Calculated properties

transition-state theory on ωB97M-V//r²SCAN+rVV10 run on OH/H-terminated Si(100)-(2×1), one OH and one H per dimer, with the OH groups all on one side of the row, etch step (*Si)2(*SiH)Si(OH) + H2O(g) → (*Si)(*SiH)Si(OH)2 + *SiH (H2O breaking the Si-Si back bond), 1.18 nm² supercell (remark: r2SCAN+rVV10 missed its lab check on barriers) finished: log10 of the rate of crossing the barrier in s⁻¹ (from the gas at 1 Torr, per free site, 25 °C) = -15.1, log10 of the rate of crossing the barrier in s⁻¹ (from the gas at 1 Torr, per free site, 250 °C) = -7.8, log10 of the rate of crossing the barrier in s⁻¹ (from the gas at 1 Torr, per free site, 600 °C) = -3.8, log10 of the rate constant of crossing the barrier in s⁻¹ (from the adsorbed state, 25 °C) = -14.0, log10 of the rate constant of crossing the barrier in s⁻¹ (from the adsorbed state, 250 °C) = -2.7, log10 of the rate constant of crossing the barrier in s⁻¹ (from the adsorbed state, 600 °C) = 3.3